First-principles data

compound	symmetry	method	result
Hf5Au	Cmmm	GGA-PBEsol	V/N 20 Å3/atom
Ti4IrZn	P4/mmm	HSE06 hybrid DFT	density of electronic states g(E) within roughly 0.2 eV on either side of the Fermi level 0.389 states/eV per atom; Voigt–Reuss–Hill shear modulus 95.28 GPa; Hill Young's modulus E$_H$ 237.3 GPa; C$_{11}$ 311.1 GPa; C$_{12}$ 72.37 GPa; C$_{13}$ 121.4 GPa